Simulation summary

At the HSE06 level, the (110) surface plane of Ag2 Al1 Pd2 [#139] (d_slab = 4.1 Å) shows a calculated energy band gap of 0.00 eV.
At the PBEsol level, V_Al (q = 0) in Al1 C4 Zr6 [#11] (44 atoms/cell) shows a near-Fermi-level density of states (DOS, window half-width ≈ 0.4 eV) of 0.421 states/eV per atom.
According to r2SCAN, Ca1 Ga6 Ni1 Pd3 [#187] has an energy of mixing ΔE_mix (reference states: CaPd4Ga6 and CaNi4Ga6, both in space group P-6m2) of -16.28 meV atom⁻¹.
At the r2SCAN+D3(BJ)-ATM level, the (010) surface of NbVC [C2/m] (9.0 Å film) shows a calculated energy band gap of 0.00 eV.
At the PBEsol level, Sr2Te3Se [P1] shows a volume of 33.4 A^3/atom.
According to optB88-vdW, As7 Ga2 In5 [#160] has a calculated HOMO-LUMO energy gap ΔE_HL of 0.000 eV.
According to MACE-MPA-0 (machine-learned potential), Zr3Pt2PdZn3 [P-62m] has an elastic stiffness coefficient c44 of 51.74 GPa, a Poisson's ratio ν_H in the Hill approximation of 0.364, a longitudinal sound velocity v_l (polycrystalline) of 4.193 km s⁻¹, a v_t (polycrystal) of 1.937 km s⁻¹ and a Θ_D (elastic) of 248.7 K.
According to HSE06, V_Al (q = 0) (site 2 of 4) in Al2 As1 Ga2 N3 [#1] (32 atoms/cell) has a near-Fermi-level density of states (DOS, window half-width ≈ 0.4 eV) of 0.039 states/eV per atom.
According to PBEsol, Ag1 In2 Sn1 Sr1 [#107] has a formation energy per atom of -0.40 eV atom⁻¹.
At the v2-sregTM level, V_Ta (q = 0) (next to 1 Al and 13 Ta) in Al1 Ta8 [#139] (27 atoms/cell) shows a near-Fermi-level density of states (DOS, window half-width ≈ 0.4 eV) of 0.964 states/eV per atom.
According to PET-OMat-S (machine-learned potential), the (110) surface plane of Nb4 Rh1 Ta3 [#123] (d_slab = 9.2 Å) has a surface energy per unit area of 2.11 J/m2.
According to HSE06, V_Au (q = 0) (site 4 of 4) in As3 Au5 Ba2 [#115] (30-atom simulation cell, with respect to the elemental phases) (remark: doubtful: it includes the strain energy of another functional's geometry) has a formation energy of 0.43 eV.
According to HSEsol+SOC, the (100) surface plane of Cs1 F7 H1 I1 [#2] (d_slab = 10.2 Å) has an electron affinity (EA) of 2.78 eV.
At the r2SCAN level, the (0001) surface of PdAu8Zn6 [R-3] (10.6 Å film) shows an electron work function of 4.86 eV.
According to r2SCAN, P_S (site 3 of 3) in Al1 La3 Ni1 S7 [#173] (1 in every 28 substituted) (remark: not the ground state) has a lattice parameter a of 10.12 Å, a unit-cell edge length c of 6.172 Å, a mean distance between the dopant and the closest atom of 2.376 Å and a relative change in volume per atom of -0.203 %.
According to HSE06, ordered AgAl0.5Ga0.5Te2 [#4] has a formation energy per atom of -0.40 eV atom⁻¹.
According to r2SCAN, S_I in a sheet of Ca2 I6 Mn1 (1 in every 24 substituted) has a substitution energy E_sub of 1.37 eV.
At the r2SCAN level, V_Y (q = 0) in La1 Pd6 Y1 [#123] (32 atoms/cell) shows a mean radial shift ⟨Δr⟩ of the defect's first neighbours (negative if inward) of -0.071 Å and a maximum host-atom displacement Δr_max of 0.099 Å.
At the HISS level, the (110) surface plane of Al1 F6 Fr2 Tl1 [#225] (d_slab = 12.9 Å) shows a calculated energy band gap of 6.28 eV.
At the r2SCAN level, the (10-10) surface plane of Cr1 Ir5 [#189] (d_slab = 12.2 Å) (remark: doubtful: the cells may be in different spin or electronic states, so their differences needn't come from the stated change) shows an electron work function of 5.04 eV.
At the PBEsol level, ordered Mg4Ta0.5Nb1.5O9 [#143] shows an electron effective mass of 1.45 mₑ.
According to LDA, the (001) surface plane of Ga3 La1 [#12] (d_slab = 6.9 Å) has an electron work function of 4.18 eV.
According to TASK, ordered Ga0.5Al0.5BAs2 [#38] has a calculated largest eigenvalue gap in the neighborhood of the Fermi level of 1.272 eV and a calculated HOMO-LUMO energy gap ΔE_HL of 1.272 eV.
According to r2SCAN, W_Ti (next to 4 Co, 1 Ir and 9 Ti) in Co1 Ir1 Ti4 [#123] (1 in every 16 substituted) has a near-Fermi-level density of states (DOS, window half-width ≈ 0.4 eV) of 0.601 states/eV per atom, a spin polarization ratio near the Fermi energy of 11.62 %, a total spin magnetic moment of the cell of 2.478 μ_B and a largest local magnetic moment (spin contribution) of 1.303 μ_B.